DFT results

compound & symmetry & theory & result \\
\hline
hexagonal Cs$_4$Na$_2$BiSb & P$\bar{6}$m2 & r²SCAN+rVV10 & number of 5p electrons per cesium atom in filled states 6.0; occupied Cs 5p band centre relative to the VBM -9.64 eV; number of 6s electrons per bismuth atom in filled states 1.8; occupied Bi 6s band centre relative to the VBM -8.89 eV; number of 6p electrons per bismuth atom in filled states 4.7; occupied Bi 6p band centre relative to the VBM -0.34 eV \\
tetragonal V$_5$WAl$_2$ & P$\bar{4}$m2 & r²SCAN & number of 3d electrons per vanadium atom in filled states 4.0; occupied V 3d band centre relative to E$_F$ -1.44 eV; number of 5d electrons per tungsten atom in filled states 5.2; occupied W 5d band centre relative to E$_F$ -2.24 eV; number of 3p electrons per aluminum atom in filled states 2.6; occupied Al 3p band centre relative to E$_F$ -2.72 eV \\
tetragonal LaGa$_2$Ge$_2$ & I4/mmm & r²SCAN & number of 5d electrons per lanthanum atom in filled states 1.9; occupied La 5d band centre relative to E$_F$ -3.23 eV; number of 4f electrons per lanthanum atom in filled states 0.2; occupied La 4f band centre relative to E$_F$ -1.53 eV; number of 4s electrons per gallium atom in filled states 1.0; occupied Ga 4s band centre relative to E$_F$ -7.12 eV \\
cubic Tl$_4$Mg$_3$SnF$_{12}$ & Im$\bar{3}$m & r²SCAN & number of 5p electrons per tin atom in filled states 0.8; occupied Sn 5p band centre relative to the VBM -5.63 eV; number of 2p electrons per fluorine atom in filled states 5.7; occupied F 2p band centre relative to the VBM -3.94 eV \\
tetragonal Zr$_{12}$CuAl$_3$ & P4/mmm & r²SCAN & number of 4d electrons per zirconium atom in filled states 3.1; occupied Zr 4d band centre relative to E$_F$ -1.49 eV; number of 3d electrons per copper atom in filled states 9.6; occupied Cu 3d band centre relative to E$_F$ -2.79 eV; number of 3p electrons per aluminum atom in filled states 2.4; occupied Al 3p band centre relative to E$_F$ -2.22 eV \\
CrP2O7 & P21/c & r²SCAN+U & number of 3d electrons per chromium atom in filled states 3.9; occupied Cr 3d band centre relative to the VBM -3.23 eV; number of 3p electrons per phosphorus atom in filled states 1.1; occupied P 3p band centre relative to the VBM -5.65 eV; number of 2p electrons per oxygen atom in filled states 5.0; occupied O 2p band centre relative to the VBM -3.31 eV \\
Rh5PtZn6 & Cmmm & r²SCAN & number of 4d electrons per rhodium atom in filled states 8.7; occupied Rh 4d band centre relative to E$_F$ -1.92 eV; number of 5d electrons per platinum atom in filled states 9.3; occupied Pt 5d band centre relative to E$_F$ -3.21 eV; number of 3d electrons per zinc atom in filled states 10; occupied Zn 3d band centre relative to E$_F$ -6.76 eV \\
cubic EuRhF$_6$ & Fm$\bar{3}$m & r²SCAN & number of 5d electrons per europium atom in filled states 0.9; occupied Eu 5d band centre relative to the VBM -4.53 eV; number of 4f electrons per europium atom in filled states 6.2; occupied Eu 4f band centre relative to the VBM -1.12 eV; number of 4d electrons per rhodium atom in filled states 6.9; occupied Rh 4d band centre relative to the VBM -2.02 eV \\
WMo3Se2S6 & P-6m2 & r²SCAN+rVV10 & number of 3p electrons per sulfur atom in filled states 4.3; occupied S 3p band centre relative to the VBM -4.05 eV \\
monoclinic CuMgMn$_3$O$_8$ & Cm & r²SCAN+U & number of 3d electrons per copper atom in filled states 9.2; occupied Cu 3d band centre relative to the VBM -3.71 eV; number of 3d electrons per manganese atom in filled states 4.8; occupied Mn 3d band centre relative to the VBM -4.92 eV; number of 2p electrons per oxygen atom in filled states 5.0; occupied O 2p band centre relative to the VBM -3.93 eV \\
orthorhombic ScAg$_2$Au & Pmmn & r²SCAN & number of 3d electrons per scandium atom in filled states 1.9; occupied Sc 3d band centre relative to E$_F$ -2.37 eV; number of 4d electrons per silver atom in filled states 9.8; occupied Ag 4d band centre relative to E$_F$ -5.04 eV; number of 5d electrons per gold atom in filled states 9.6; occupied Au 5d band centre relative to E$_F$ -4.96 eV \\
tetragonal Ca$_8$BiSb$_5$ & I$\bar{4}$ & r²SCAN+rVV10 & number of 6s electrons per bismuth atom in filled states 1.8; occupied Bi 6s band centre relative to E$_F$ -10.06 eV; number of 6p electrons per bismuth atom in filled states 4.7; occupied Bi 6p band centre relative to E$_F$ -1.30 eV; number of 5s electrons per antimony atom in filled states 1.8; occupied Sb 5s band centre relative to E$_F$ -8.28 eV \\
Ca2Ir2ZnAl3 & Cm & r²SCAN & number of 5d electrons per iridium atom in filled states 8.5; occupied Ir 5d band centre relative to E$_F$ -2.73 eV; number of 3d electrons per zinc atom in filled states 10; occupied Zn 3d band centre relative to E$_F$ -7.23 eV; number of 3p electrons per aluminum atom in filled states 2.4; occupied Al 3p band centre relative to E$_F$ -3.01 eV \\
tetragonal YRhCuSi$_2$ & I$\bar{4}$m2 & r²SCAN & number of 3p electrons per silicon atom in filled states 3.0; occupied Si 3p band centre relative to E$_F$ -3.71 eV \\
rhombohedral CsCd$_4$As$_3$ & R$\bar{3}$m & r²SCAN+rVV10 & number of 5p electrons per cesium atom in filled states 6.0; occupied Cs 5p band centre relative to E$_F$ -9.41 eV; number of 4d electrons per cadmium atom in filled states 10; occupied Cd 4d band centre relative to E$_F$ -8.96 eV; number of 4s electrons per arsenic atom in filled states 1.8; occupied As 4s band centre relative to E$_F$ -10.71 eV \\
Ti2PTe & R3m & r²SCAN & number of 5p electrons per tellurium atom in filled states 4.4; occupied Te 5p band centre relative to E$_F$ -4.36 eV \\